According to r2SCAN+rVV10, a rearranged form of bare C54-TiSi2(001), after adsorbing 3.8 S per nm² (1.57 nm² cell) (remark: a rebuilt layer, which a real surface needn't reach; from a provisional projection) has a pre-modification mean ICOHP of intact back-bonds to Si and Ti at surface Ti sites that receive 1 added S of -1.87 eV and a mean back-bond ICOHP after the modification step for surface titanium bearing 1 added S (intact bonds to silicon and titanium only) of -1.70 eV.